First-principles data

When a slab model of the (110) surface of titanium tantalum silicide TiTaSi4 (approximately 8 Å thick, indexed in the ordered unit cell, with Al on the outermost Si sites) is calculated with DFT (PBE), the work function is 4.43 eV.

When the (100) surface plane of hafnium cobalt nickel silicide HfCoNiSi2 [P4/nmm, no. 129] (7.4-Å-thick slab) is calculated with DFT-LDA, the work function is 4.83 eV.